Calculated properties

Sr$_5$Ge$_3$ (space group No. 140), $\mathrm{As_{Ge}}$ (9-fold site), 1 in 12 / rev-vdW-DF2 / density of states within about 0.4 eV of the Fermi level 0.431 states/eV per atom